Compound; Symmetry; Case; Method; Remark; E_surf [J/m2]; measured
KLi2As (potassium lithium arsenide); R-3m; (11-20) surface, 11.0 Å film; rev-vdW-DF2; doubtful: it includes the strain energy of another functional's geometry; 0.72; -
Nb8In intermetallic; I4/mmm; (110) surface, 20.8 Å film; r²SCAN+rVV10; -; 2.85; -
La2Pd2O5; P42/m; (110) surface, 9.4 Å film; HSE06; -; 1.16; -
Ba3IrC3N3; P63/m; (0001) surface, 8.6 Å film; r2SCAN; -; 0.61; -
Co4Ni intermetallic; Immm; (001) surface, 12.2 Å film; HSE06; doubtful: it includes the strain energy of another functional's geometry; 2.34; -
BaCuSe2 (barium copper selenide); P4/nmm; (100) surface, 9.1 Å film; MS1; doubtful: it includes the strain energy of another functional's geometry; 0.49; -
CaPd2GeSi; I4mm; (100) surface, 6.3 Å film; HSE06; doubtful: it includes the strain energy of another functional's geometry; 1.13; -
SrCa2Zn3 intermetallic; P4/mmm; (101) surface, 10.5 Å film; r²SCAN+rVV10; -; 0.90; -
(010) In5As2Sb3 surface; Imm2; 11.2 Å film; MACE-MPA-0 (machine-learned potential); -; 0.38; -
ZrTi4Co intermetallic; P4/mmm; (110) surface, 6.3 Å film; SevenNet-l3i5 (machine-learned potential); -; 1.32; -
CoCuSn2 intermetallic; P-6m2; (11-20) surface, 8.0 Å film; PET-OMat-S (machine-learned potential); -; 1.03; -
AcLaS4 (actinium lanthanum sulfide); Cm; (010) surface, 12.9 Å film; vdW-DF-cx; doubtful: it includes the strain energy of another functional's geometry; 0.75; -
Ag8Cu intermetallic; P-1; (010) surface, 9.7 Å film; optB88-vdW; doubtful: it includes the strain energy of another functional's geometry; 1.23; -
(010) Pb4SSe3 surface; C2/m; 10.7 Å film; PBEsol; -; 0.49; -
MgCd2S3 (magnesium cadmium sulfide); Immm; (010) surface, 10.7 Å film; PBEsol; -; 0.41; -
(11-20) ilmenite zinc metastannate surface; -; 10.6 Å film; PBEsol; doubtful: the cell isn't fully relaxed; 1.26; -
Mo2GaC MAX phase; P63/mmc; (10-10) surface, 10.5 Å film; PET-MAD-S 1.6 (machine-learned potential); -; 2.57; -
V5Al3 intermetallic; I4/mmm; (100) surface, 3.7 Å film; HISS; doubtful: it includes the strain energy of another functional's geometry; 2.33; -
Ti3RhPt2; P4/mmm; (101) surface, 10.9 Å film; HSE06; doubtful: it includes the strain energy of another functional's geometry; 2.13; -
Y3Ru2Ge4 (yttrium ruthenium germanide); C2/m; (010) surface, 8.6 Å film; PBEsol; -; 1.66; -
Ti3Nb2C4 (titanium niobium carbide); C2/m; (001) surface, 13.1 Å film; LDA; doubtful: it includes the strain energy of another functional's geometry; 2.87; -
(100) CrB-type YGe surface; Cmcm; 6.4 Å film; PBEsol; -; 1.69; -
Li2ZnGeO4; Pmn21; (110) surface, 8.2 Å film; vdW-DF2; doubtful: it includes the strain energy of another functional's geometry; 0.83; -
TiPt2Cu intermetallic; P4/mmm; (110) surface, 11.4 Å film; r²SCAN+SOC; -; 1.53; -
In2S2Se; C2/c; (001) surface, 14.9 Å film; PET-OMAD-S (machine-learned potential); -; 0.14; -
YPo; Fm-3m; (001) surface, 9.4 Å film; HSE06; doubtful: it includes the strain energy of another functional's geometry; 0.29; -
(0001) cobalt surface; R-3m; 6.7 Å film; PET-OMat-S (machine-learned potential); -; 2.19; Co (phase not stated): mean surface energy = 2.282 J/m² (high temperature, printed temperature unit doubtful)
Ti2WNi intermetallic; P4/mmm; (110) surface, 8.8 Å film; LDA; doubtful: it includes the strain energy of another functional's geometry; 2.73; -
ScZrTi2P2 (scandium zirconium titanium phosphide); I4mm; (100) surface, 3.7 Å film; MACE-MPA-0 (machine-learned potential); -; 1.70; -
TiNb2C (titanium niobium carbide); P63/mmc; (10-10) surface, 13.3 Å film; PBEsol; -; 2.73; -
RuZn4; I4/m; (110) surface, 4.4 Å film; HISS; doubtful: it includes the strain energy of another functional's geometry; 1.13; -
Ca5ZnPb3 intermetallic; P63/mcm; (10-10) surface, 8.1 Å film; LDA; doubtful: it includes the strain energy of another functional's geometry; 0.93; -